compound & symmetry & case & functional & remark & result \\
\hline
amorphous multicomponent oxide with In, Ga and Zn cations in a mole ratio of 2:1:1 & - & O atom (bonded to 2 In, 1 Ga and 1 Zn; 2.62 Å from the defect) at an O vacancy with one H 2.2 Å away (charge -1; as H on metal; the missing O was bonded to 1 In and 2 Ga; the metals nearest to the vacant site are Ga at 1.0 Å, Ga at 1.8 Å, In at 2.7 Å, In at 3.0 Å and Zn at 3.4 Å) & r²SCAN & not checked against measurements; a learned potential made the glass; metals trap two of the electrons, and in HSE06 such forms are almost never as stable as charge +1; without the cell's charged background, about 0.2 eV higher per unit of positive charge; with the core hole its sign may differ & initial-state O 1s core-level binding energy shift relative to the O average in the defect-free film 0.11 eV; initial-state oxygen 1s core-electron binding energy minus that of the same atom without the defect -0.28 eV \\
Al$_{0.25}$Ga$_{0.75}$N with Si$_{3}$N$_{4}$ films on its polar faces & - & N atom (bonded to 2 Si at 1.73 to 1.74 Å and 1 Ga at 1.88 Å; 0.0 Å from the defect's centre; 1.1 Å into the amorphous Si3N4 from the interface at the metal face (0001) of Al0.25Ga0.75N) at an N dangling bond (backed by two Si and one Ga) (charge -1; 1.1 Å into the amorphous Si3N4 from the interface at the metal face (0001) of Al0.25Ga0.75N) in a stack & r2SCAN ΔSCF on HSE06 geometries & atoms' shifts narrowly missed their lab check; one small model of the interface & change in the same atom's N 1s binding energy on introducing the defect -2.30 eV \\
rearranged form of fluorinated wurtzite ZnO(10-10), with F & - & recoil ejection of O from the surface, kick along the outward normal to the O atom, which has 4 O-Zn bonds to the surface and lies 1.75 Å below the highest atom, 1.34 nm² cell at 0 K & PBEsol on r2SCAN geometries & not checked against measurements & energy required to fully detach neutral O without re-optimisation of any atomic positions 7.16 eV \\
amorphous GeS2 & - & one CH4 molecule, at one cell's lowest site, centred 3.13 Å from the nearest atom of the undisturbed glass, closest contact H to S 2.91 Å, at rest & r2SCAN+rVV10 & a learned potential made the glass & net Bader charge on the molecule -0.01 e; maximum bond length in the molecule 1.093 Å; maximum host-atom displacement 0.20 Å; ΔE$_{strain}$ of the amorphous host 0.03 eV \\
bare InP(110) & - & Cl atom (in Cl2HSi; bonded to Si; one of 2 alike) of reacted SiHCl3 (split into Cl2HSi (on P) and Cl (on In)), coverage 0.68 per nm² & HSE06 ΔSCF on r2SCAN+rVV10 geometries & not checked against measurements; other products may be lower & Cl 2p3/2 core-level shift (CLS) from the line of Cl bound to Si in gas-phase SiHCl$_{3}$ -1.60 eV \\
T-phase (P42/nmc) HfO$_{2}$ (001) film with 6 layers of metal ions and vacuum on both sides & - & 3.6 × 3.6 × 5.2 Å cell setting, +3% equibiaxial strain, adsorbate-free & r2SCAN+rVV10 & not checked against measurements & in-plane stress along the 5.19 Å cell edge in the bulk crystal at the same strain (tensile positive) 17.40 GPa; tension-positive in-plane stress of the strain-matched bulk at right angles to the 5.19 Å cell edge 17.40 GPa; absolute value of the bulk shear stress τ$_{xy}$ at the film's strain (x along the 5.19 Å lattice vector, z along the film normal) 0.02 GPa \\
second transition state in the aqueous oxidation of the Si-Si bond of SiF3-Si(SiH3)(GeH3)2 (a cluster model of SiGe) by peracetic acid & - & 3 further explicit waters, etchant at 1 mol/L, multistep oxidation; at this point: Si-O forms, Si-Si breaks, O-O breaks and H transfer & B3LYP-D4/C-PCM & - & length of the Si–Si bond to the leaving group 2.416 Å; imaginary frequency (absolute value) 415 cm-1 \\
amorphous In-Zn-O with In:Zn = 1:2 & - & In atom (bonded to 5 O at 2.11 to 2.25 Å), pristine, quenched model 3 & HSE06 on r2SCAN geometries & such values missed their lab check, which had only other elements; a learned potential made the glass & ¹¹⁵In quadrupolar coupling constant C_Q -171 MHz \\
GaN & - & ruthenium substituting for gallium, defect charge -1, total spin 2, approximate point group Cs & r2SCAN on HSE06 geometries & the ground state is unsure & sum of Ga atomic spin populations 0.20 electrons; sum of N atomic spin populations 0.85 electrons; sum of Ru atomic spin populations 2.95 electrons \\
decomposition of adsorbed Rh(Me-amd)(CO)$_{2}$ into Rh(CH$_{3}$NC(CH$_{3}$)NCH$_{2}$)(CO)$_{2}$* plus H* on rhodium ((111) facet) preloaded with 10.2 O per square nanometre & - & 1.57 nm² cell, Me-amd: N,N'-dimethylacetamidinate & rev-vdW-DF2 & this method missed its lab check on clean surfaces' barriers; it binds differently on the clean surface & transition-state destabilization relative to the clean surface, both energies referenced to the gas (positive = less stable) 1.86 eV \\
amorphous multicomponent oxide with In, Ga and Zn cations in a mole ratio of 1:4:1 & - & Ga atom (bonded to 4 O; 3.83 Å from the defect) at interstitial H (charge +1; as a hydroxyl; nearest metals Zn at 2.5 Å, Ga at 2.5 Å, Ga at 2.6 Å, Zn at 2.6 Å and Ga at 2.7 Å) & r²SCAN & not checked against measurements; a learned potential made the glass; without the cell's charged background, about 0.2 eV higher per unit of positive charge; with the core hole its sign may differ & initial-state Ga 1s core-level binding energy shift relative to the Ga average in the defect-free film -0.16 eV; initial-state gallium 1s core-electron binding energy minus that of the same atom without the defect -0.08 eV \\
bilayer of GaSe-type GaInSe2 (Se-Ga-In-Se from the bottom) on ZrSe2 sliding from AbC AccA to AbC BaaB stacking & - & anion positions in capital letters, lowest plane first, strained to remove the lattice mismatch & DFT-LDA & not checked against measurements & lattice parameter a 3.766 Å; electrostatic potential step change (top − bottom, in vacuum) -137.4 mV; switchable 2D polarization (half the absolute change in out-of-plane dipole moment per unit area) 0.608 pC/m; energy barrier to sliding out of AbC AccA stacking 28.15 meV per unit cell; interlayer sliding barrier per unit area leaving AbC AccA stacking 2.292 meV/Å^2; activation energy for interlayer sliding from AbC BaaB stacking 5.07 meV per unit cell \\
diffusive transport of nitrogen along the Ir(111)/TiN(111) coincidence interface (TiN terminated by Ti) & - & lattices matched 16:13 by surface cells, in-plane rotation 13.9°, TiN lattice strained to fit by 0.8% and 0.8% & GGA-PBEsol & the same calculation in r2SCAN missed its lab check; an idealized interface & E$_{seg}$ relative to the most stable bulk Ir site (negative = bound) -2.82 eV \\
HfZrO4 & Pc & C on O's site next to Ga on Hf's site, polar orthorhombic phase, Hf and Zr in alternate (001) planes, charge +1, at a 4-fold site of O, C1 symmetry, local vibrational mode: the highest of 2 & RPBE at r2SCAN's lattice & its lab check passed, but had no case like this & harmonic vibrational frequency 925 cm-1 \\
Si vacancy near the interface between SiO$_{2}$ and relaxed Si$_{0.5}$Ge$_{0.5}$(001) & - & interface 2, 8.9 Å into the Si$_{0.5}$Ge$_{0.5}$ layer, first shell 2 Ge + 2 Si, E$_{F}$ at the VBM (Si$_{0.5}$Ge$_{0.5}$), μ_Si from elemental Si & r²SCAN & one site in one model; not checked against measurements & formation energy, charge state +1 3.81 eV; formation energy, charge state 0 3.60 eV; formation energy, charge state -2 4.04 eV; formation energy, charge state -4 5.67 eV \\
amorphous In-Ga-O with In:Ga = 1:2 & - & Ga atom (bonded to 4 O; to 6 O without the defect; 2.24 Å from the defect) at an O vacancy (charge +2; the missing O was bonded to 2 In and 1 Ga; nearest metals In at 2.1 Å, Ga at 2.2 Å, In at 2.5 Å, In at 2.9 Å and In at 3.1 Å) & HSE06 on r2SCAN geometries & such values missed their lab check; a learned potential made the glass; includes a lasting rearrangement of the glass & gallium-71 quadrupolar coupling C_Q 17.8 MHz \\